Simulation summary

single Cu adatom on the Co_0.75Si_0.25 top layer of Co(0001) by RPBE (remark: the added element's arrangement is assumed) → distance to the nearest Co atom (at the easiest hop's saddle) 2.38 Å, height above the clean surface's outermost atom (at the easiest hop's saddle) 1.92 Å, Bader charge (at the easiest hop's saddle) 0.04 e, magnitude of its Hirshfeld spin moment (at the easiest hop's saddle) 0.06 μB